Crystal	Method	Remark	Nearest-neighbor Pt distance at the step foot [angstrom]	Bader charge at the foot of the step [e]	Magnitude of the Hirshfeld spin moment at the step's foot [μB]
one adsorbed hafnium atom at a step with a triangular microfacet (B type) on the (111) surface of platinum	GGA-PBEsol	the adatom is metastable, as it's lower once it enters or rearranges the surface	2.55	1.66	0.00